Simulation summary

formula & space group & system & functional & remark & result \\
\hline
hafnium platinum silicide (HfPtSi) & Pnma, no. 62 & substitutional indium on the silicon site (In(Si)), 1 out of 8 & SCAN & - & theoretical gap between filled and empty levels 0.000 eV \\
LiSrSbS3 & P21/c, no. 14 & - & DFT (PBE) & - & formation energy -1.19 eV/atom \\
Hf2Zr2CN3 & R3m, no. 160 & substitutional sulfur on the nitrogen site (S(N)) (next to 6 Zr), 1 out of 12 & DFT (r2SCAN) & - & lattice constant a 3.270 Å; lattice constant c 32.26 Å; mean distance from the doped site to its 6 nearest neighbours 2.503 Å; change in volume per atom 3.017 % \\
Ga3As2Sb & Cc, no. 9 & - & DFT (PBEsol) & - & lattice constant a 12.32 Å; lattice constant b 7.112 Å; lattice constant c 7.911 Å; density 5.383 g/cm³; mean distance to the nearest neighbour 2.489 Å; β of the conventional cell 121.1 ° \\
InAlPSb & R3m, no. 160 & substitutional sulfur on the antimony site (S(Sb)), 1 out of 7 & DFT (PBEsol) & doubtful: it includes the strain energy of another functional's geometry & substitution energy -1.22 eV \\
Ge3Sn & P3m1 & neutral Sn interstitial, 32-atom cell, Ge-rich & DFT (r2SCAN) & doubtful: it includes the strain energy of another functional's geometry & formation energy 1.15 eV \\
yttrium scandium indium nitride (YScInN3) & Imm2, no. 44 & (010)-oriented surface, 9.5-Å-thick slab & rVV10 & doubtful: it includes the strain energy of another functional's geometry & surface energy 1.15 J/m2 \\
Bi2Sb2Se3Te3 & Pm, no. 6 & - & PBEsol+D3(BJ) & doubtful: the gap is so narrow that the bands may be inverted & hole mass (harmonic mean over directions) 0.142 m_e \\